When H2O adsorbed on a full inhibitor layer of 1,2,4-triazole (bound by triazole → C2H2N3* + ½ H2; 5.4 per nm²) on bare Cu(111) (1.48 nm² cell) is calculated with r2SCAN+rVV10 (remark: includes a rearrangement of the surface), the d(O_ads–Cu_surf), shortest is 2.07 Å, the d(H_ads–N_surf), shortest is 1.86 Å and the net molecular charge in the adsorbed state (Bader partitioning) is 0.03 e.